1. fluorinated anatase TiO2(101), with 5.2 terminal F and 5.2 bridging F per nm², after adsorbing 3.4 HF per nm², reaction HF(g) → HF(surface, split or whole), A = 1.16 nm² per surface cell: HSE06//r2SCAN+rVV10 (remark: not checked against measurements; a rebuilt layer, which a real surface needn't reach) mean ΔE_rxn from zero up to this coverage -0.63 eV, incremental reaction energy, averaged from 1.7 per nm² up to this coverage -0.80 eV
2. ZrN (100) surface, bare before adsorption, with 9.5 × 10¹⁴ Br atoms/cm² adsorbed, reaction HBr(g) → Br(surface) + 1/2 H2(g), A = 0.84 nm² per surface cell: rev-vdW-DF2//r2SCAN+rVV10 (remark: not checked against measurements) mean ΔE_rxn from zero up to this coverage -1.69 eV
3. H-terminated 2×1 diamond(100) surface (one H per dimer atom) carrying 4.0 adsorbed HCl per nm², reaction HCl(g) → HCl(surface, split or whole), A = 1.01 nm² per surface cell: HSE06//r2SCAN+rVV10 (remark: r2SCAN+rVV10 missed its lab check on metals; a rebuilt layer, which a real surface needn't reach) mean ΔE_rxn from zero up to this coverage 0.24 eV, incremental reaction energy, averaged from 3.0 per nm² up to this coverage -0.11 eV
4. AlN (10-10) surface, bare before adsorption, with 6.5 × 10¹⁴ F atoms/cm² adsorbed, reaction HF(g) → F(surface) + 1/2 H2(g), A = 0.93 nm² per surface cell: r2SCAN+rVV10 (remark: not checked against measurements; a rebuilt layer, which a real surface needn't reach) mean ΔE_rxn from zero up to this coverage -1.91 eV
5. initially bare Ge(100), with buckled dimers (p(2×2)), after adsorbing 7.8 Cl per nm², reaction HCl(g) → Cl(surface) + 1/2 H2(g), 1.28 nm² cell: HSE06//r2SCAN+rVV10 (remark: r2SCAN+rVV10 missed its lab check on metals; a rebuilt layer, which a real surface needn't reach) mean ΔE_rxn from zero up to this coverage -0.78 eV
6. pristine a-InGaZnO4 after substitution of S for 7.7 O/nm², reaction O(surface) + H2S(g) → S(surface) + H2O(g), A = 1.16 nm² per surface cell: RPBE//r2SCAN+rVV10 (remark: not checked against measurements; a rebuilt layer, which a real surface needn't reach; one patch of a glass that a learned potential made; the slab may be too thin) mean ΔE_rxn from zero up to this coverage -0.96 eV, incremental reaction energy, averaged from 6.0 per nm² up to this coverage -0.89 eV
7. I-covered Rh(100) at a coverage of 0.9 I atoms/nm², starting from the clean surface, reaction 1/2 I2(g) → I(surface), A = 1.15 nm² per surface cell: RPBE//r2SCAN+rVV10 (remark: r2SCAN+rVV10 missed its lab check) mean ΔE_rxn from zero up to this coverage -2.02 eV
8. hydroxylated monoclinic ZrO2(001), with 7.5 bridging OH per nm², after replacing 0.9 OH per nm² by Br, reaction OH(surface) + 1/2 Br2(g) → Br(surface) + 1/2 O2(g) + 1/2 H2(g), A = 1.07 nm² per surface cell: rev-vdW-DF2//r2SCAN+rVV10 (remark: not checked against measurements) mean ΔE_rxn from zero up to this coverage 2.04 eV
9. (2×1) Si(100) with Br on every dimer atom, one each, after 6.8 nm⁻² of the Br is displaced by F, reaction Br(surface) + HF(g) → F(surface) + HBr(g), A = 1.18 nm² per surface cell: RPA@PBEsol//r2SCAN+rVV10 (remark: r2SCAN+rVV10 missed its lab check on metals) mean ΔE_rxn from zero up to this coverage -0.07 eV
10. S-covered Ru(10-10) at a coverage of 13.1 S atoms/nm², starting from the clean surface, reaction 1/2 S2(g) → S(surface), A = 0.92 nm² per surface cell: r2SCAN+rVV10 (remark: this method missed its lab check; a rebuilt layer, which a real surface needn't reach; r2SCAN+rVV10's magnetism here may be an artefact) mean ΔE_rxn from zero up to this coverage -2.48 eV, incremental reaction energy, averaged from 8.7 per nm² up to this coverage -0.56 eV
11. 4H-SiC(000-1), with one H on each top C atom, after replacing 9.2 H per nm² by Cl, reaction H(surface) + HCl(g) → Cl(surface) + H2(g), 0.98 nm² cell: HSE06//r2SCAN+rVV10 (remark: r2SCAN+rVV10 missed its lab check on metals; a rebuilt layer, which a real surface needn't reach; on the hexagonally stacked one of this polytype's two terraces) mean ΔE_rxn from zero up to this coverage 1.24 eV, incremental reaction energy, averaged from 6.1 per nm² up to this coverage 1.31 eV
12. reconstructed C54 TiSi2(001) slab with 7.7 S per nm² adsorbed, reaction S(g) → S(surface), A = 1.57 nm² per surface cell: rev-vdW-DF2//r2SCAN+rVV10 (remark: not checked against measurements; a rebuilt layer, which a real surface needn't reach) mean ΔE_rxn from zero up to this coverage -4.96 eV
13. TiO2-ended tetragonal SrTiO3(001) after HBr adsorption at 5.0 per nm² on the bare surface, reaction HBr(g) → HBr(surface, split or whole), A = 1.21 nm² per surface cell: rev-vdW-DF2//r2SCAN+rVV10 (remark: not checked against measurements; a rebuilt layer, which a real surface needn't reach) mean ΔE_rxn from zero up to this coverage -1.56 eV, incremental reaction energy, averaged from 2.5 per nm² up to this coverage -1.43 eV
14. GaN (10-10) surface, bare before adsorption, with 6.1 × 10¹⁴ H atoms/cm² adsorbed, reaction 1/2 H2(g) → H(surface), A = 0.99 nm² per surface cell: r2SCAN+rVV10 (remark: not checked against measurements) mean ΔE_rxn from zero up to this coverage -0.97 eV, incremental reaction energy, averaged from 4.1 per nm² up to this coverage -0.89 eV
15. O-covered Au(111) at a coverage of 20.6 O atoms/nm², starting from the clean surface, reaction H2O(g) → O(surface) + H2(g), A = 0.87 nm² per surface cell: RPBE//r2SCAN+rVV10 (remark: r2SCAN+rVV10 missed its lab check; a rebuilt layer, which a real surface needn't reach) mean ΔE_rxn from zero up to this coverage 2.61 eV
16. Br-covered Nb(110) at a coverage of 6.5 Br atoms/nm², starting from the clean surface, reaction Br(g) → Br(surface), A = 0.92 nm² per surface cell: RPBE//r2SCAN+rVV10 (remark: r2SCAN+rVV10 missed its lab check) mean ΔE_rxn from zero up to this coverage -3.67 eV